First-principles data

## sphalerite-structure ZnS:Cd (50 at.% of cations), relaxed lattice parameters and positions (zero stress), one Zn24Cd24S48 SQS, no configurational averaging
r²SCAN+rVV10 results
volume per cation site: 44.01 Å³

## wurtzite Al0.75Sc0.25N with substitutional Ca (4.17% of cations) and substitutional O (4.17% of anions), zero stress, single Al34Sc12Ca2N46O2 SQS, homogeneous polarization switching via the nonpolar h-BN-like phase
r²SCAN+rVV10 results
volume per cation site (at the transition state): 21.77 Å³
c/a ratio (at the transition state): 1.277
theoretical band gap (at the transition state): 2.31 eV

## polar orthorhombic (Pca21) Hf0.5Zr0.5O2 with Mg on 6.25% of the cation sites and compensating vacancies on 3.12% of the O sites, (001) film biaxially strained by -2%, one Hf15Zr15Mg2O62 SQS, P reversal in 32 f.u., lowest path found, path unconstrained
r²SCAN+rVV10 results
volume per cation site (at the transition state): 32.47 Å³
theoretical band gap (at the transition state): 4.42 eV

## polar Pca2₁ phase of ZrO2 with 6.25 cat.% Ce, (001) film, +2% biaxial strain, Zr30Ce2O64 SQS cell, homogeneous polarization switching via Pbcm with O crossing the cation planes
r²SCAN+rVV10 results
volume per cation site (at the transition state): 34.11 Å³
theoretical band gap (at the transition state): 2.03 eV

## Be-Si co-doped wurtzite AlN with 8.33% Be and 8.33% Si on the cation sites, σ = 0, Al40Be4Si4N48 SQS (one configuration), lowest path found for P reversal of 48 f.u., no constraint on the path
r²SCAN+rVV10 results
volume per cation site (at the transition state): 20.50 Å³
c/a ratio (at the transition state): 1.623
theoretical band gap (at the transition state): 4.19 eV

## flat-constrained layered hexagonal Zn0.67Mg0.33O with 8.33% S substitution on the anion sublattice, relaxed lattice parameters and positions (zero stress), one Zn32Mg16O44S4 SQS, no configurational averaging
r²SCAN+rVV10 results
volume per cation site: 23.47 Å³
c/a ratio: 1.292

## Ca-Hf co-doped wurtzite AlN with 16.7% Ca and 16.7% Hf on the cation sites, (0001) film biaxially strained by 0%, one Al32Ca8Hf8N48 SQS, P reversal in 48 f.u., lowest path found, path unconstrained
r²SCAN+rVV10 results
volume per cation site (at the transition state): 24.51 Å³
c/a ratio (at the transition state): 1.578
theoretical band gap (at the transition state): 2.08 eV

## wurtzite-type AlN containing O at 6.25% of anion sites and charge-balancing cation vacancies at 2.08% of cation sites, (0001) film at -2% biaxial strain, Al47N45O3 cell, lowest unconstrained path found for polarization reversal in 48 formula units
r²SCAN+rVV10 results
volume per cation site (at the transition state): 20.46 Å³
c/a ratio (at the transition state): 1.679
theoretical band gap (at the transition state): 4.09 eV